First-principles data

Within PET-OMAD-S (machine-learned potential), Sc5CN4 (#87) is found to have a min. optical phonon freq. at Γ (imag. as negative) of 245.1 1/cm.
Within PET-OMat-S (machine-learned potential), Sn2FeSrGe (#107) is found to have a min. optical phonon freq. at Γ (imag. as negative) of 72.51 1/cm.
Co5Ge (Cmmm) was studied in MACE-MPA-0 (machine-learned potential), where its min. optical phonon freq. at Γ (imag. as negative) equals 118.3 1/cm.
Within MACE-MPA-0 (machine-learned potential), BaHfPd2Sb2 (P-3m1) is found to have a min. optical phonon freq. at Γ (imag. as negative) of 68.84 1/cm.
Within MACE-MPA-0 (machine-learned potential), ordered Mg0.5Cd0.5Y3Si2 (#123) is found to have a min. optical phonon freq. at Γ (imag. as negative) of -33.29 1/cm.
Within MACE-MPA-0 (machine-learned potential), Al2GaZr (#123) is found to have a min. optical phonon freq. at Γ (imag. as negative) of 126.4 1/cm.
Within PBEsol, ordered CdS0.5Se0.25Te0.25 (#156) (-3% strain along [0001], no Poisson relaxation) is found to have a min. optical phonon freq. at Γ (imag. as negative) of 20.98 1/cm.
Within rev-vdW-DF2, carbon dioxide (#62) (at a pressure of 4 GPa) (remark: doubtful: the pseudopotential, basis or grid may have caused an error) is found to have a min. optical phonon freq. at Γ (imag. as negative) of -51.87 1/cm.